Simulation summary

Formula & Space group & Case & Functional & Remark & Result \\
\hline
hexagonal Pd$_{2}$Si & P$\bar{6}$2m & isolated [0001] nanowire with a diameter of 1.24 nm, made, periodic Pd$_{20}$Si$_{10}$ cell of 30 atoms, current parallel to the wire, at 300 K & r2SCAN meta-GGA & not checked against measurements & conductance in the ballistic limit 4.90 G₀; specific ballistic conductance G$_{b}$/A 0.314 ×10¹⁵ S/m²; per-area ballistic conductance ratio (G/A)/(G/A)_bulk 0.669; (σ/τ)/(σ/τ)_bulk at equal constant τ 0.392 \\
isolated neutral La–Re atom pair & - & head-on approach along the lowest potential curve found, at the stated c.m. energy & scalar-relativistic r2SCAN & not checked against measurements; r2SCAN's free La atom has a configuration that isn't the lowest in CCSD(T); lacks spin-orbit coupling, which matters here & distance of closest approach at 1 eV 1.812 Å; distance of closest approach at 3 eV 1.755 Å; distance of closest approach at 10 eV 1.633 Å; distance of closest approach at 30 eV 1.464 Å; distance of closest approach at 100 eV 1.233 Å; distance of closest approach at 300 eV 1.007 Å \\
cubic GaAs & F$\bar{4}$3m & As-site Se at the As core of the 90° Lomer dislocation, Burgers vector 1/2⟨110⟩, line along ⟨110⟩, glide plane (001), core structure: 5/7 ring, one defect per 16.0 Å of line & HSE06 on r2SCAN geometries & not checked against measurements; the crystal between the cell's cores is strongly sheared & equilibrium charge state q at the dislocation core for E$_{F}$ = E$_{VBM}$ + 47% of E$_{g}$ 1 e; equilibrium charge state q in the bulk for E$_{F}$ = E$_{VBM}$ + 47% of E$_{g}$ 1 e \\
gas-phase proton-transfer reaction Al(CH$_{3}$)ClI + HI → AlClI$_{2}$ + CH$_{4}$ & - & - & r2SCAN-D4//ωB97X-D3(BJ) & - & 298 K reaction enthalpy -131.6 kJ mol⁻¹ \\
plasma-free ALD of Rh metal on Rh(100) by successive pulses of Rh(CH$_{2}$CHCH$_{2}$)(CO)$_{2}$, O$_{3}$ and H$_{2}$ & - & doses: 10 Pa for 2 s then 100 Pa for 10 s then 100 Pa for 10 s, with 5 s purges & a mean-field microkinetic model on r2SCAN+rVV10//rev-vdW-DF2 (worse than guessing on published processes) & this model missed its lab check; the model has no sink for the precursor's carbon, so any that stays limits growth; saturation is unsure, as dense layers rebuild the surface & minimum temperature of the ALD window, scanned from 50 to 400 °C 50 °C \\
AlP (F-43m) with S on 1.56% of the P sites (3.8×10²⁰ cm⁻³) & - & periodic array of neutral dopants, at the undoped r2SCAN lattice, no spin-orbit coupling & HSE06 on r2SCAN geometries & this method missed its lab check & Fermi energy referenced to the VBM 2.500 eV; m*$_{opt}$ (electrons) 0.371 mₑ; unscreened plasma energy ħω_p 1.19 eV \\
GaN & - & (In$_\text{Ga}$–Ca$_\text{Ga}$) defect complex, charge 0, spin 1/2, about C1 symmetry, nucleus: Ga with 4 N at 1.93 to 1.96 Å, 1.96 Å from the atom with the most spin & r2SCAN on HSE06 geometries & the isotropic part lacks core polarization; in a test radical the isotropic part was over 25% off the all-electron value & Fermi contact term for ⁶⁹Ga -87.9 MHz; anisotropic part (A∥ − a$_{iso}$)/2 of the ⁶⁹Ga hyperfine interaction 2.04 MHz \\
Mo3Si & Pm-3n & V migration by the interstitial mechanism & PBEsol on r2SCAN geometries & not checked against measurements & 3D migration barrier 0.68 eV; formation energy of the highest transition state for V migration, referenced to bulk V 6.90 eV \\
zinc-blende GaP & F-43m & Pd on Ga's site, net spin 1 μB at charge -2 and 0 μB at charge -3 & DD-r2SCAN & such values missed their lab check & vertical photoluminescence energy for electron capture at charge -2 0.16 eV; vertical defect-to-conduction-band transition energy, initial charge -3 0.50 eV; vertical transition energy for radiative hole capture, initial charge state -3 1.85 eV; vertical photoionization energy for hole emission from charge state -2 2.19 eV \\
reaction NiCp(NO)(g) + 5/2 SiH2I2(g) → NiSi(s) + cyclo[CH(SiI3)CHCHCHCH](g) + 1/2 SiI2(g) + 1/2 I2(g) + NH3(g) + H2O(g) & - & - & ωB97M-V with measured sublimation enthalpies and rev-vdW-DF2's formation energy of the solid & this method missed its lab check & ΔH$_{rxn}$(298 K) -4.55 eV \\
amorphous TiSi2O6 & - & reaction Ti-O + NH3 → Ti-NH2 + H-O of one molecule with one Ti-O bond, at one 2.18 Å bond picked for a low product, with the attacked Ti bonded to 6 O, and the leaving O to 3 Ti at angles of 92° and 98° to the bond & PBE0-D3(BJ) on r2SCAN+rVV10 geometries & not checked against measurements; a learned potential made the glass; other bonds change too; the search is unsure in glasses with a metal & energy of the unreacted molecule adjacent to the bond vs. the isolated molecule and guest-free glass -1.04 eV \\
Ru(tmm)(CO)3 adsorbed on Ru(10-15) precovered with 8.9 NH per nm² & - & 1.69 nm² cell, tmm: trimethylenemethane & optB88-vdW//rev-vdW-DF2 & the same calculation in rev-vdW-DF2 missed its lab check on clean surfaces & energy of adsorption (negative = exothermic) -1.84 eV \\